compound & case & method & remark & segregation energy from the same sort of site in bulk CuAl2 (negative if bound) (most stable site) [eV] \\
\hline
W on the Cu site at the (101)[010] symmetric tilt grain boundary of θ-CuAl2 & boundary loaded with 1.08 solute atoms per nm² & r2SCAN & not checked against measurements; a lower structure of the clean boundary exists & -0.13 \\